Calculated properties

crystal; symmetry; case; lab value; theory; result
body-centered cubic Ni; -; -; Ni (bcc, Im-3m): saturation moment per atom = 0.52 μB (film, grown on GaAs(100), thickness up to 3.5 nm); LDA; net magnetization 0.43 μ_B/atom
MgPbP2; I-42d; uniaxial ε_[001] = +2.4%, ε⊥ = 0; -; GAM; "strong-absorption onset (α = 10 μm⁻¹) 1.361 eV; 589 nm reflectivity 35.17 %; index of refraction at 589 nm 3.166; imaginary refractive index (589 nm) 1.476; index of refraction at 193 nm 1.530; imaginary refractive index (193 nm) 2.213"